Relaxed structures from a DFT study of a regular Si-O bond near the interface of SiO2 on the polar faces of 4H-SiC (model 4)

They can include metastable forms and reference structures, such as a clean host or a free molecule. Learned potentials proposed many of the starting structures, and made any amorphous part.

A reaction's end (C92H10O62Si118), relaxed in r2SCAN:
282
Lattice="11.0972 0 0 -0.4268 11.089 0 -0.2095 -0.4619 25.8273" pbc="T T T"
C 10.217 9.207 0.546
C 1.646 0.39 0.712
C 9.739 1.121 0.719
C 6.717 1.915 0.699
C 0.763 3.325 0.718
C 8.887 4.118 0.652
C 7.176 9.962 0.668
C 4.182 10.662 0.743
C 3.77 2.573 0.833
C 5.924 4.713 0.816
C 2.947 5.532 0.783
C -0.042 6.276 0.762
C 8.046 7.029 0.791
C 5.069 7.733 0.826
C 2.182 8.558 0.768
Si 8.921 10.455 1.248
Si 6.317 0.149 1.256
Si 0.352 1.604 1.348
Si 8.454 2.37 1.306
Si 10.595 4.567 1.346
Si 1.68 6.786 1.308
Si 9.77 7.517 1.309
Si 0.804 9.744 1.312
Si 3.35 0.839 1.378
Si 2.48 3.815 1.36
Si 7.629 5.302 1.378
Si 4.645 6.004 1.366
Si 6.771 8.238 1.377
Si 5.446 3.055 1.522
Si 3.841 8.969 1.517
C 6.35 0.128 3.197
C 0.362 1.599 3.238
C 8.472 2.35 3.218
C 10.602 4.559 3.24
C 1.661 6.791 3.223
C 9.764 7.525 3.218
C 0.793 9.726 3.217
C 8.91 10.461 3.178
C 3.354 0.847 3.268
C 2.489 3.814 3.259
C 7.625 5.295 3.268
C 4.655 6.018 3.268
C 6.775 8.258 3.264
C 5.477 3.061 3.355
C 3.808 8.986 3.35
Si 9.749 1.103 3.843
Si 10.181 9.24 3.85
Si 7.202 9.986 3.848
Si 1.64 0.363 3.869
Si 6.78 1.833 3.889
Si 3.758 2.575 3.913
Si 0.782 3.326 3.873
Si 8.903 4.064 3.879
Si 5.924 4.8 3.916
Si 2.93 5.543 3.869
Si -0.055 6.292 3.851
Si 8.06 7.027 3.876
Si 5.085 7.744 3.917
Si 2.073 8.499 3.886
Si 4.228 10.727 3.896
C 9.747 1.104 5.746
C -0.063 6.287 5.746
C 10.177 9.245 5.745
C 7.197 9.987 5.75
C 1.641 0.368 5.757
C 6.778 1.84 5.777
C 3.771 2.582 5.785
C 0.782 3.324 5.758
C 8.902 4.06 5.768
C 5.923 4.803 5.79
C 2.925 5.547 5.756
C 8.051 7.023 5.766
C 5.072 7.757 5.79
C 2.067 8.505 5.767
C 4.22 10.727 5.778
Si 8.05 0.61 6.411
Si 5.067 1.358 6.412
Si 2.062 2.098 6.397
Si 10.177 2.825 6.399
Si 7.201 3.567 6.414
Si 4.206 4.313 6.396
Si 1.214 5.052 6.381
Si 9.329 5.788 6.394
Si 6.345 6.528 6.417
Si 3.354 7.27 6.397
Si 0.356 8.012 6.388
Si 8.471 8.753 6.39
Si 5.497 9.49 6.409
Si 2.503 10.232 6.392
Si 10.602 10.967 6.386
C -0.068 -0.116 8.281
C 8.043 0.61 8.315
C 5.066 1.359 8.302
C 2.067 2.109 8.283
C 10.177 2.823 8.303
C 7.201 3.569 8.311
C 4.208 4.312 8.276
C 1.212 5.054 8.269
C 9.32 5.789 8.291
C 6.33 6.53 8.303
C 3.351 7.272 8.285
C 0.351 8.014 8.281
C 8.463 8.752 8.289
C 5.491 9.493 8.31
C 2.502 10.236 8.282
Si 1.647 0.386 8.894
Si 9.746 1.097 8.941
Si 6.767 1.85 8.947
Si 3.781 2.593 8.902
Si 0.785 3.338 8.918
Si 8.911 4.064 8.938
Si 5.91 4.799 8.92
Si 2.924 5.537 8.889
Si -0.067 6.281 8.901
Si 8.032 7.024 8.913
Si 5.053 7.77 8.931
Si 2.066 8.505 8.893
Si 10.168 9.253 8.907
Si 4.207 10.726 8.93
Si 7.196 9.977 8.955
C 1.65 0.4 10.763
C 9.738 1.09 10.846
C 6.765 1.855 10.846
C 3.787 2.595 10.775
C 0.786 3.345 10.811
C 8.918 4.066 10.839
C 5.905 4.798 10.803
C 2.926 5.524 10.756
C -0.063 6.285 10.78
C 8.02 7.022 10.79
C 5.039 7.778 10.831
C 2.057 8.504 10.766
C 10.165 9.256 10.791
C 4.203 10.731 10.825
C 7.19 9.974 10.872
Si 3.354 0.9 11.426
Si 0.355 1.613 11.413
Si 2.514 3.8 11.421
Si 7.612 5.289 11.427
Si 4.614 6.033 11.406
Si 1.661 6.758 11.377
Si 9.739 7.517 11.371
Si 3.73 9.015 11.447
Si 0.789 9.765 11.362
Si 6.338 0.131 11.485
Si 8.476 2.342 11.482
Si 5.463 3.083 11.468
Si 10.627 4.589 11.493
Si 6.751 8.244 11.489
Si 8.897 10.448 11.532
C 1.705 6.707 13.232
C 9.72 7.513 13.201
C 0.811 9.817 13.203
C 3.388 1.061 13.342
C 0.338 1.618 13.27
C 2.626 3.681 13.321
C 7.596 5.259 13.3
C 4.596 6.047 13.272
C 6.332 0.139 13.386
C 8.461 2.341 13.391
C 5.312 3.059 13.407
C 6.726 8.217 13.442
C 3.675 9.061 13.364
C 10.666 4.611 13.479
C 8.892 10.414 13.568
C 3.761 2.6 13.795
Si 1.655 0.433 13.866
Si 5.854 4.849 13.939
Si 2.952 5.457 13.917
Si 8.085 6.968 13.919
Si 4.929 7.772 13.902
Si 1.884 8.459 13.922
Si 4.161 10.798 13.941
Si 9.77 1.106 14.007
Si 6.728 1.881 14.011
Si 0.859 3.291 13.965
Si 8.9 4.074 13.98
Si 0.001 6.487 13.96
Si 10.328 9.117 13.966
Si 7.103 9.946 14.095
H 3.726 2.6 14.887
C 0.384 8.041 15.172
O 1.495 0.454 15.516
O 5.886 5.155 15.542
O 2.931 5.311 15.55
O 8.424 6.774 15.532
O 4.559 7.579 15.487
O 10.048 1.205 15.64
O 6.931 1.915 15.643
O 0.876 3.023 15.608
O 8.76 4.157 15.616
O 4.202 10.728 15.592
O 6.698 9.892 15.729
Si 0.462 1.543 16.176
H 4.354 8.223 16.174
H 0.396 8.099 16.253
Si 8.659 5.49 16.537
Si 5.396 10.334 16.619
H 6.439 7.505 16.849
Si 5.999 6.125 16.862
Si 3.065 5.471 17.148
Si 6.721 1.917 17.241
O 10.11 5.602 17.232
O 5.536 2.965 17.545
O 7.381 5.443 17.548
O 6.166 0.449 17.613
O 4.525 6.094 17.591
O 1.671 6.225 17.561
O 4.761 9.263 17.701
O 0.566 1.447 17.764
O 3.17 4.081 17.979
O 8.021 2.04 18.212
Si 0.164 6.181 18.184
O -0.327 7.692 18.555
Si 4.482 3.429 18.681
O -0.546 10.334 19.114
Si 0.253 0.837 19.221
Si 4.58 9.592 19.307
O 3.833 2.208 19.465
O 0.2 5.189 19.489
O 3.942 -0.316 19.562
Si 0.014 8.892 19.591
O 5.398 4.283 19.73
O 1.619 8.918 19.718
O 10.113 1.711 19.818
Si 8.499 1.946 19.777
O 6.019 9.908 19.907
O 1.601 0.928 20.119
Si 3.216 0.958 20.226
O 4.073 8.314 20.165
O 2.364 6.401 20.274
O 7.941 3.347 20.415
Si 2.575 7.97 20.617
O 7.911 0.733 20.693
Si 1.168 5.401 20.748
Si 6.462 3.86 20.887
O 8.296 9.279 20.925
Si 7.067 10.303 21.04
O -0.494 8.455 21.07
O 1.861 4.102 21.429
O 5.826 2.57 21.623
O 8.583 6.745 21.725
O 3.624 1.114 21.796
Si 9.179 8.249 21.787
O 6.566 5.116 21.895
O 0.433 6.143 21.992
O 2.167 8.194 22.186
O 6.518 10.026 22.546
Si 4.588 2.16 22.552
Si 7.505 6.099 22.757
Si 2.477 4.358 22.928
O 3.835 3.523 23.002
Si 1.4 7.005 23.006
O 2.624 5.944 23.311
O 6.641 7.365 23.381
O 9.2 8.565 23.391
Si 6.241 8.934 23.72
O 5.218 1.522 23.91
O 8.258 5.178 23.901
O 4.636 9.02 23.951
O 2.976 -0.342 24.146
O 0.99 1.426 24.113
O 7.664 2.548 24.056
O 10.132 3.259 24.098
O 1.494 3.915 24.104
O 0.332 7.451 24.141
O -0.002 10.049 24.07
Si 10.387 8.67 24.504
Si 8.662 3.731 24.587
Si 1.478 0.001 24.683
Si 0.479 2.842 24.7
Si 6.285 2.273 24.875
Si 3.467 9.623 24.879
O 7.034 9.478 25.033
O 5.754 3.835 25.225
O 2.445 8.333 25.204
H 9.536 0.678 25.447
H 2.774 5.083 25.521
H -0.253 5.797 25.495
H 7.798 6.563 25.528
H 3.628 2.125 25.567
H 4.797 7.276 25.561

A reaction's end (C92H10O62Si118), relaxed in HSE06:
282
Lattice="11.0972 0 0 -0.4268 11.089 0 -0.2095 -0.4619 25.8273" pbc="T T T"
C 10.197 9.199 0.574
C 1.626 0.38 0.739
C 9.719 1.111 0.741
C 6.691 1.906 0.71
C 0.742 3.317 0.735
C 8.865 4.111 0.668
C 7.156 9.949 0.688
C 5.904 4.702 0.829
C 2.927 5.521 0.804
C -0.059 6.269 0.787
C 8.028 7.018 0.816
C 2.167 8.551 0.785
C 4.162 10.652 0.77
C 3.751 2.561 0.856
C 5.051 7.723 0.852
Si 6.299 0.138 1.276
Si 8.431 2.361 1.318
Si 1.663 6.778 1.332
Si 9.752 7.508 1.333
Si 0.786 9.732 1.334
Si 8.9 10.444 1.273
Si 3.33 0.828 1.402
Si 0.331 1.596 1.368
Si 2.46 3.804 1.38
Si 10.575 4.558 1.363
Si 7.608 5.292 1.399
Si 4.627 5.992 1.386
Si 6.753 8.227 1.403
Si 5.427 3.044 1.542
Si 3.823 8.958 1.542
C 6.334 0.115 3.212
C 8.454 2.338 3.229
C 1.646 6.779 3.242
C 9.748 7.512 3.238
C 0.778 9.712 3.235
C 8.895 10.448 3.197
C 3.338 0.833 3.288
C 0.347 1.586 3.255
C 2.473 3.8 3.276
C 10.586 4.546 3.255
C 7.608 5.281 3.285
C 4.64 6.004 3.285
C 6.76 8.245 3.285
C 5.461 3.047 3.373
C 3.793 8.973 3.373
Si 1.625 0.349 3.884
Si 9.733 1.091 3.855
Si 6.765 1.82 3.902
Si 3.742 2.561 3.928
Si 0.766 3.312 3.886
Si 8.887 4.049 3.891
Si 5.909 4.785 3.93
Si 2.916 5.53 3.882
Si -0.069 6.279 3.865
Si 8.046 7.013 3.89
Si 5.07 7.729 3.932
Si 2.059 8.486 3.902
Si 10.167 9.227 3.866
Si 7.187 9.974 3.864
Si 4.214 10.714 3.912
C 1.629 0.352 5.77
C 9.735 1.09 5.754
C 6.765 1.824 5.788
C 3.759 2.564 5.799
C 0.769 3.308 5.769
C 8.89 4.043 5.776
C 5.91 4.786 5.801
C 2.914 5.53 5.766
C -0.074 6.271 5.756
C 8.04 7.007 5.776
C 5.059 7.741 5.802
C 2.055 8.49 5.781
C 10.166 9.231 5.757
C 7.185 9.972 5.761
C 4.208 10.711 5.791
Si 8.04 0.596 6.416
Si 5.055 1.339 6.426
Si 2.049 2.082 6.407
Si 10.165 2.81 6.408
Si 7.19 3.55 6.422
Si 4.194 4.295 6.403
Si 1.203 5.034 6.387
Si 9.318 5.77 6.397
Si 6.333 6.51 6.422
Si 3.342 7.253 6.404
Si 0.347 7.996 6.398
Si 8.46 8.737 6.395
Si 5.485 9.475 6.418
Si 2.492 10.217 6.404
Si 10.59 10.954 6.394
C 11.021 -0.128 8.286
C 8.037 0.597 8.312
C 5.058 1.334 8.317
C 2.055 2.091 8.29
C 10.167 2.808 8.311
C 7.192 3.55 8.317
C 4.2 4.289 8.28
C 1.205 5.033 8.27
C 9.313 5.768 8.287
C 6.32 6.51 8.303
C 3.342 7.251 8.289
C 0.346 7.997 8.289
C 8.457 8.736 8.288
C 5.483 9.475 8.316
C 2.494 10.217 8.292
Si 1.638 0.368 8.899
Si 9.737 1.083 8.948
Si 3.77 2.569 8.904
Si 0.775 3.321 8.924
Si 8.901 4.047 8.943
Si 5.9 4.779 8.919
Si 2.917 5.515 8.887
Si -0.074 6.258 8.892
Si 8.026 7.003 8.899
Si 5.043 7.75 8.928
Si 2.065 8.488 8.901
Si 10.162 9.24 8.902
Si 7.191 9.967 8.946
Si 4.198 10.698 8.947
Si 6.763 1.829 8.95
C 1.645 0.381 10.767
C 6.764 1.831 10.845
C 3.775 2.563 10.772
C 0.775 3.329 10.819
C 8.906 4.052 10.846
C 5.893 4.772 10.8
C 2.921 5.5 10.752
C -0.068 6.257 10.763
C 8.019 7.001 10.766
C 5.039 7.752 10.82
C 2.065 8.483 10.776
C 10.167 9.245 10.779
C 7.192 9.969 10.847
C 9.73 1.079 10.853
C 4.195 10.691 10.852
Si 9.745 7.5 11.329
Si 3.35 0.868 11.438
Si 0.35 1.594 11.415
Si 5.453 3.045 11.448
Si 2.507 3.774 11.418
Si 7.596 5.275 11.419
Si 4.608 6.013 11.398
Si 1.65 6.736 11.355
Si 6.758 8.239 11.435
Si 0.793 9.744 11.361
Si 6.335 0.107 11.486
Si 8.468 2.333 11.496
Si 10.611 4.571 11.501
Si 3.743 8.963 11.489
Si 8.897 10.433 11.525
C 9.737 7.497 13.143
C 1.687 6.681 13.194
C 0.835 9.793 13.2
C 0.335 1.6 13.271
C 2.626 3.648 13.318
C 7.556 5.261 13.3
C 4.587 6.016 13.266
C 6.765 8.231 13.324
C 6.332 0.11 13.384
C 3.389 1.026 13.354
C 8.45 2.346 13.418
C 5.291 2.996 13.363
C 10.641 4.598 13.501
C 3.719 8.962 13.46
C 8.906 10.399 13.549
C 3.763 2.563 13.778
Si 8.087 7.001 13.82
Si 1.655 0.412 13.868
Si 5.801 4.76 13.89
Si 2.921 5.444 13.873
Si -0.009 6.469 13.929
Si 5.074 7.693 13.93
Si 1.887 8.412 13.922
Si 10.339 9.091 13.935
Si 9.766 1.095 14.002
Si 6.715 1.85 14.011
Si 0.849 3.271 13.962
Si 8.855 4.103 14.021
Si 4.171 10.744 13.973
Si 7.117 9.925 14.063
H 3.746 2.577 14.869
C 0.37 8.001 15.141
O 8.422 6.965 15.431
O 1.481 0.435 15.515
O 5.635 4.879 15.517
O 2.796 5.415 15.504
O 5.352 7.481 15.543
O 10.041 1.196 15.633
O 6.904 1.908 15.64
O 0.868 3.005 15.604
O 8.604 4.342 15.645
O 4.22 10.658 15.615
O 6.725 9.847 15.686
Si 0.453 1.526 16.171
H 0.375 8.058 16.222
Si 8.442 5.734 16.488
Si 5.59 6.183 16.497
Si 5.414 10.196 16.616
Si 2.878 5.474 17.111
Si 6.697 1.83 17.237
O 7.024 5.996 17.282
O 9.763 5.74 17.407
O 1.426 6.075 17.53
O 4.285 6.244 17.461
O 6.223 0.339 17.573
O 5.494 2.843 17.578
H 8.117 8.909 17.685
O 0.548 1.446 17.759
O 4.823 9.191 17.766
O 3.177 4.093 17.898
O 7.981 2.007 18.221
Si -0.037 6.199 18.234
H 7.907 8.697 18.366
O -0.344 7.756 18.569
Si 4.449 3.42 18.655
O 10.488 10.375 19.138
Si 0.22 0.867 19.225
Si 4.548 9.61 19.321
O 3.911 -0.272 19.487
O 3.734 2.278 19.496
O 0.027 5.237 19.555
Si -0.037 8.945 19.618
O 5.379 4.3 19.672
O 10.087 1.756 19.807
Si 8.469 1.95 19.78
O 1.561 9.003 19.775
O 5.928 9.974 20.022
O 1.565 0.942 20.124
Si 3.182 0.969 20.208
O 2.224 6.46 20.244
O 3.999 8.353 20.191
O 7.897 3.359 20.388
Si 2.503 8.012 20.633
O 7.92 0.746 20.733
Si 1.056 5.452 20.766
Si 6.422 3.882 20.853
O 8.223 9.27 20.968
O 10.542 8.482 21.081
Si 7.03 10.334 21.103
O 1.771 4.151 21.418
O 5.783 2.602 21.598
O 8.556 6.747 21.747
O 3.622 1.093 21.774
Si 9.133 8.256 21.815
O 6.534 5.136 21.864
O 0.363 6.177 22.036
O 2.122 8.197 22.212
Si 4.553 2.173 22.527
O 6.514 10.061 22.62
Si 7.465 6.097 22.758
O 3.769 3.525 22.945
Si 2.414 4.363 22.909
Si 1.36 7.014 23.032
O 2.573 5.94 23.313
O 6.611 7.369 23.384
O 9.181 8.559 23.418
Si 6.219 8.933 23.752
O 5.182 1.563 23.898
O 8.202 5.163 23.904
O 4.615 9.02 23.983
O 0.955 1.413 24.142
O 7.636 2.541 24.08
O 10.102 3.259 24.121
O 1.464 3.895 24.101
O -0.031 10.047 24.104
O 2.95 -0.354 24.179
O 0.315 7.457 24.186
Si 10.362 8.668 24.533
Si 8.63 3.728 24.601
Si 1.452 -0.006 24.712
Si 0.45 2.835 24.716
Si 6.251 2.275 24.886
Si 3.443 9.613 24.91
O 7.011 9.438 25.075
O 2.431 8.323 25.242
O 5.729 3.83 25.256
H 9.519 0.663 25.47
H 2.749 5.068 25.541
H -0.269 5.796 25.52
H 3.611 2.109 25.591
H 7.781 6.549 25.553
H 4.78 7.272 25.588

A reaction's end (C92H10O62Si118), relaxed in HSE06:
282
Lattice="11.0972 0 0 -0.4268 11.089 0 -0.2095 -0.4619 25.8273" pbc="T T T"
C 10.218 9.206 0.557
C 1.645 0.39 0.733
C 9.738 1.122 0.735
C 6.712 1.916 0.712
C 0.761 3.327 0.734
C 8.885 4.12 0.668
C 7.174 9.96 0.668
C 5.923 4.712 0.826
C 2.945 5.532 0.801
C -0.041 6.279 0.78
C 8.046 7.028 0.809
C 5.068 7.734 0.845
C 2.184 8.561 0.78
C 4.181 10.662 0.764
C 3.77 2.572 0.852
Si 6.318 0.148 1.269
Si 8.451 2.372 1.318
Si 1.681 6.79 1.327
Si 9.77 7.518 1.325
Si 0.803 9.742 1.327
Si 8.919 10.454 1.258
Si 3.349 0.839 1.396
Si 0.35 1.605 1.364
Si 2.478 3.816 1.377
Si 10.594 4.569 1.36
Si 7.626 5.303 1.396
Si 4.645 6.002 1.382
Si 6.77 8.239 1.392
Si 5.445 3.055 1.539
Si 3.841 8.969 1.537
C 6.351 0.128 3.205
C 0.362 1.599 3.25
C 8.471 2.351 3.228
C 1.661 6.792 3.237
C 9.763 7.525 3.23
C 0.792 9.725 3.228
C 8.909 10.46 3.185
C 3.353 0.846 3.282
C 2.488 3.814 3.272
C 10.601 4.559 3.251
C 7.624 5.295 3.282
C 4.655 6.017 3.281
C 6.775 8.259 3.276
C 5.477 3.06 3.37
C 3.808 8.986 3.368
Si 1.639 0.362 3.877
Si 9.747 1.102 3.85
Si 6.781 1.832 3.897
Si 3.757 2.575 3.923
Si 0.781 3.326 3.882
Si 8.903 4.063 3.888
Si 5.924 4.799 3.927
Si 2.93 5.543 3.878
Si -0.055 6.293 3.86
Si 8.06 7.027 3.884
Si 5.085 7.743 3.926
Si 2.073 8.5 3.897
Si 10.18 9.24 3.858
Si 7.202 9.986 3.856
Si 4.229 10.727 3.905
C 1.641 0.367 5.763
C 9.746 1.103 5.75
C 6.779 1.838 5.783
C 3.772 2.581 5.792
C 0.782 3.323 5.764
C 8.903 4.059 5.774
C 5.923 4.802 5.798
C 2.926 5.546 5.762
C -0.063 6.286 5.751
C 8.052 7.023 5.772
C 5.073 7.756 5.797
C 2.067 8.504 5.775
C 10.177 9.245 5.75
C 7.198 9.987 5.755
C 4.222 10.727 5.784
Si 8.05 0.609 6.415
Si 5.068 1.357 6.416
Si 2.063 2.097 6.4
Si 10.178 2.824 6.403
Si 7.202 3.565 6.418
Si 4.207 4.312 6.398
Si 1.214 5.051 6.383
Si 9.329 5.787 6.396
Si 6.346 6.527 6.42
Si 3.355 7.269 6.399
Si 0.356 8.011 6.391
Si 8.471 8.752 6.393
Si 5.498 9.49 6.412
Si 2.504 10.232 6.395
Si 10.602 10.967 6.388
C -0.067 -0.116 8.28
C 8.044 0.609 8.315
C 5.068 1.358 8.303
C 2.068 2.108 8.282
C 10.178 2.821 8.303
C 7.203 3.567 8.312
C 4.21 4.31 8.275
C 1.213 5.052 8.267
C 9.321 5.787 8.289
C 6.33 6.528 8.303
C 3.352 7.27 8.284
C 0.351 8.014 8.28
C 8.463 8.751 8.287
C 5.493 9.492 8.311
C 2.504 10.235 8.282
Si 1.649 0.386 8.889
Si 9.747 1.095 8.94
Si 6.769 1.849 8.946
Si 3.783 2.592 8.898
Si 0.787 3.337 8.915
Si 8.913 4.062 8.935
Si 5.911 4.797 8.916
Si 2.925 5.535 8.883
Si -0.066 6.279 8.895
Si 8.033 7.023 8.907
Si 5.054 7.769 8.928
Si 2.068 8.504 8.887
Si 10.168 9.253 8.902
Si 4.208 10.724 8.927
Si 7.197 9.976 8.953
C 2.928 5.521 10.747
C 1.653 0.4 10.755
C 9.739 1.087 10.841
C 6.767 1.854 10.842
C 3.79 2.593 10.768
C 0.788 3.344 10.806
C 8.922 4.064 10.834
C 5.907 4.796 10.796
C -0.061 6.282 10.771
C 8.021 7.021 10.781
C 5.04 7.777 10.824
C 2.059 8.503 10.757
C 10.166 9.256 10.782
C 4.205 10.729 10.821
C 7.192 9.973 10.866
Si 0.791 9.764 11.348
Si 3.357 0.898 11.419
Si 0.357 1.612 11.402
Si 2.516 3.797 11.413
Si 7.614 5.288 11.415
Si 4.615 6.03 11.394
Si 1.663 6.756 11.362
Si 9.741 7.515 11.354
Si 3.731 9.012 11.438
Si 6.34 0.129 11.478
Si 8.479 2.341 11.476
Si 5.465 3.081 11.461
Si 10.63 4.588 11.486
Si 6.753 8.242 11.479
Si 8.899 10.446 11.527
C 1.709 6.702 13.213
C 9.72 7.511 13.181
C 0.814 9.819 13.185
C 3.394 1.067 13.332
C 0.34 1.617 13.257
C 2.635 3.672 13.311
C 7.598 5.256 13.285
C 4.598 6.044 13.256
C 6.335 0.137 13.377
C 8.465 2.341 13.382
C 5.307 3.055 13.397
C 6.728 8.215 13.422
C 3.671 9.058 13.352
C 10.673 4.613 13.465
C 8.897 10.408 13.553
Si 1.66 0.434 13.849
C 3.767 2.598 13.777
Si 0.863 3.288 13.948
Si 5.855 4.848 13.921
Si 2.954 5.453 13.899
Si 0.003 6.488 13.935
Si 8.086 6.966 13.899
Si 4.932 7.769 13.877
Si 1.882 8.454 13.896
Si 10.332 9.114 13.942
Si 4.164 10.794 13.928
Si 9.774 1.102 13.99
Si 6.73 1.881 14.001
Si 8.906 4.077 13.965
Si 7.105 9.942 14.079
H 3.73 2.598 14.868
C 0.386 8.038 15.14
O 1.499 0.451 15.496
O 5.89 5.164 15.519
O 2.931 5.319 15.532
O 8.425 6.78 15.509
O 4.583 7.581 15.467
O 10.055 1.195 15.619
O 6.935 1.918 15.632
O 0.876 3.015 15.588
O 8.773 4.172 15.598
O 4.207 10.705 15.577
O 6.701 9.882 15.71
H 4.322 8.23 16.123
Si 0.464 1.536 16.155
H 0.398 8.097 16.221
Si 8.661 5.503 16.518
Si 5.401 10.319 16.605
Si 6.001 6.14 16.834
H 6.447 7.518 16.834
Si 3.072 5.468 17.129
Si 6.728 1.905 17.229
O 10.106 5.621 17.222
O 5.546 2.95 17.54
O 7.381 5.457 17.52
O 1.675 6.209 17.55
O 6.175 0.438 17.587
O 4.529 6.096 17.564
O 0.563 1.439 17.742
O 4.768 9.266 17.702
O 3.192 4.079 17.954
O 8.016 2.02 18.213
Si 0.168 6.186 18.171
O -0.307 7.703 18.535
Si 4.496 3.428 18.668
O -0.539 10.338 19.104
Si 0.257 0.84 19.203
Si 4.573 9.603 19.302
O 3.835 2.22 19.46
O 0.195 5.206 19.482
O 3.935 -0.306 19.55
Si 0.013 8.896 19.582
O 5.412 4.28 19.715
O 1.613 8.924 19.73
O 10.113 1.705 19.801
Si 8.499 1.934 19.774
O 5.999 9.928 19.925
O 1.603 0.944 20.099
Si 3.218 0.97 20.216
O 4.063 8.325 20.158
O 2.356 6.408 20.276
O 7.941 3.334 20.407
Si 2.571 7.975 20.618
O 7.922 0.726 20.703
Si 1.156 5.415 20.745
Si 6.469 3.863 20.878
O 8.271 9.266 20.934
O 10.582 8.46 21.05
Si 7.057 10.303 21.054
O 1.833 4.113 21.431
O 5.826 2.587 21.626
O 8.588 6.746 21.745
O 3.629 1.127 21.785
Si 9.173 8.252 21.79
O 6.579 5.123 21.88
O 0.421 6.159 21.984
O 2.167 8.191 22.188
Si 4.585 2.177 22.547
O 6.51 10.024 22.56
Si 7.502 6.1 22.763
Si 2.457 4.358 22.925
O 3.821 3.535 22.982
Si 1.39 7.008 22.999
O 2.601 5.94 23.312
O 6.638 7.365 23.384
O 9.212 8.576 23.391
Si 6.235 8.931 23.732
O 5.21 1.553 23.913
O 8.24 5.175 23.912
O 4.633 9.02 23.976
O 0.974 1.42 24.138
O 7.661 2.55 24.081
O 10.127 3.266 24.12
O 1.494 3.898 24.108
O 0.335 7.455 24.143
O 0.003 10.049 24.092
O 2.975 -0.343 24.173
Si 10.39 8.671 24.511
Si 8.656 3.735 24.604
Si 1.476 0.001 24.707
Si 0.473 2.84 24.716
Si 6.278 2.281 24.89
Si 3.464 9.621 24.904
O 7.025 9.46 25.05
O 2.443 8.337 25.236
O 5.753 3.837 25.254
H 9.537 0.681 25.464
H 2.766 5.082 25.538
H -0.248 5.805 25.513
H 7.798 6.556 25.547
H 3.63 2.123 25.587
H 4.792 7.281 25.582
